[transition-state theory on r2SCAN+rVV10] mono-H-terminated Si(111), one H per top-layer Si, etch step (*Si)3SiH + Cl2(g) → (*Si)3SiCl + HCl(g) (Cl2 replacing H), periodic surface cell, 1.15 nm² in area (remark: this method missed its lab check on barriers; a lower path may exist): log10 of the rate of crossing the barrier in s⁻¹ (from the gas at 1 Torr, per free site, 25 °C) = 0.4, log10 of the rate of crossing the barrier in s⁻¹ (from the gas at 1 Torr, per free site, 250 °C) = 1.6, log10 of the rate of crossing the barrier in s⁻¹ (from the gas at 1 Torr, per free site, 600 °C) = 2.3, log10 of the rate constant of crossing the barrier in s⁻¹ (from the adsorbed state, 25 °C) = 6.8, log10 of the rate constant of crossing the barrier in s⁻¹ (from the adsorbed state, 250 °C) = 9.3, log10 of the rate constant of crossing the barrier in s⁻¹ (from the adsorbed state, 600 °C) = 10.7